Calculated properties

| Formula | Case | Theory | Remark | Result |
|---|---|---|---|---|
| Pca2_1 Hf0.5Zr0.5O2 (111) slab in vacuum (6 cation layers) | polar axis c, Hf and Zr in alternate planes, with 1 × (OH⁻ added on the positive face and H⁺ added on the negative face), doped with 2 La for Hf and 1 O vacancy per 45 Å² cell, dopants in the middle layers | r2SCAN+rVV10 | not checked against measurements; the doped film is only metastable | energy of solution of lanthanum from hexagonal La2O3, forming monoclinic HfO2 0.360 eV per La |
| freestanding (111)-oriented monoclinic ZrO2 (P21/c) thin film with a thickness of 6 cation layers | bare slab, 2 La_Zr + 1 V_O per 49 Å² cell, La in the middle layers | r2SCAN on r2SCAN+rVV10 geometries | not checked against measurements | energy of solution of lanthanum from hexagonal La2O3, forming monoclinic ZrO2 0.740 eV per La; absolute change on doping in the vacuum-level difference between the two faces 0.46 eV |
| freestanding (111)-oriented cubic fluorite CeO2 (Fm-3m) film 6 cation layers thick | 1×2 surface cell, unpassivated surfaces, 2 La_Ce and 1 V_O per 102 Å² supercell, dopants in the first (outermost) cation layer | LDA on r2SCAN+rVV10 geometries | not checked against measurements | solution energy (taking up hexagonal La2O3 and giving off fluorite CeO2) -0.337 eV per La; doping-induced shift of the dopant-side vacuum level relative to the far-side vacuum level -0.19 eV |
| Pca2_1 HfO2 (100) slab in vacuum (6 cation layers) | polar axis c, 1×2 cell, bare, doped with 1 La for Hf and 1 F for O per 51 Å² cell, dopants in the middle layers | r2SCAN on r2SCAN+rVV10 geometries | not checked against measurements | La solution energy with hexagonal La2O3 and HF as sources and monoclinic HfO2 and H2O as sinks -0.115 eV per La; absolute change on doping in the vacuum-level difference between the two faces 0.12 eV |
| self-supporting (101)-cut sheet of tetragonal anatase (I41/amd) TiO2 made up of 6 layers of cations | 2×1 lateral cell (39 Å²), no adsorbates, 1 substitutional La at Ti sites and 1 H_i, dopants in cation layer 1 from the surface | one-shot HSE06 on r2SCAN+rVV10 orbitals and geometries | not checked against measurements | solution energy (taking up hexagonal La2O3 and H2O and giving off rutile TiO2) 0.003 eV per La |